When tungsten disilicide (space group I4/mmm) is calculated with DFT-PBEsol (remark: not checked against measurements; may not be converged with the cell's size), the Schottky defect formation energy per formula unit, non-interacting defects is 6.00 eV, the E_f of an antisite pair at infinite separation is 8.72 eV and the E_f(V_Si + Si_i) at infinite separation is 7.93 eV.